r²SCAN+rVV10 with HSE06 band edges predicts that NbB2(10-11) deposited on InF3(10-14) (remark: this method failed a lab check: a barrier's change between two metals on one substrate) has a Schottky barrier height for electrons of 0.85 eV and a Schottky barrier height for holes of 5.59 eV.
r²SCAN+rVV10 predicts that Rh(111) on Li3PO4(110) (lithiophosphate type) (remark: this method failed a lab check: a work of adhesion's change between two substrates) has a work of interfacial separation per unit area of 0.74 J/m², a work of adhesion (capped at twice the metal surface energy) of 0.74 J/m² and a wetting angle of 136 degrees.
r²SCAN+rVV10 with HSE06 band edges predicts that Cr(100) deposited on ZnGa2O4(100) (remark: this method failed a lab check: a barrier's change between two metals on one substrate) has a Schottky barrier height for electrons of 0.71 eV and a Schottky barrier height for holes of 3.71 eV.
r²SCAN+rVV10 with HSE06 band edges predicts that AgI(110) deposited on AgInTe2(110) (remark: not checked against measurements) has a valence band offset ΔE_v (positive if lower in AgInTe2) of -0.61 eV and a conduction band offset ΔE_c (positive if lower in AgInTe2) of 0.87 eV.
r²SCAN+rVV10 with HSE06 band edges gives Nb(110) on NaCl(110) (rock salt type) a Schottky barrier height for electrons of 1.42 eV.
r²SCAN+rVV10 with dielectric-dependent hybrid r²SCAN band edges gives CdSnAs2(100) deposited on cubic CdSe(100), coincidence cell 3 (remark: not checked against measurements) a valence band offset ΔE_v (positive if lower in CdSe) of 0.84 eV and a conduction band offset ΔE_c (positive if lower in CdSe) of -0.73 eV.
r²SCAN with HSE06 band edges gives Si(001) with a TiSi2 overlayer, with segregated Al (remark: this method failed its lab check) a Schottky barrier height for electrons of 0.52 eV and a Schottky barrier height for holes of 0.60 eV.
r²SCAN+rVV10 predicts that the TiRu(110)/K3OI(110) interface (remark: this method failed a lab check: work of separation) has an interface separation energy of 0.51 J/m².